## reaction Ru(EtCp)2* → Ru(cyclo[C(CHCH3)CHCHCHCH])(EtCp)* + H* on Ru(0001) precovered with 7.5 NH per nm², lateral cell area: 1.59 nm²
RPBE//rev-vdW-DF2 results
remark: any barrier to entering the layer is left out
ETS − E(gas-phase reactant): 2.42 eV

## MoO₂Br₂* → MoOBr₂* + O* on Mo(110) precovered with 3.6 Br/nm², lateral cell area: 1.12 nm²
r2SCAN+rVV10//rev-vdW-DF2 results
remark: the same calculation in rev-vdW-DF2 missed its lab check on clean surfaces' barriers; the layer rearranges into a higher form than its reference, and a lower one may exist
ETS − E(gas-phase reactant): -4.67 eV
change in apparent activation energy relative to the clean surface, both measured from the gas phase: 1.04 eV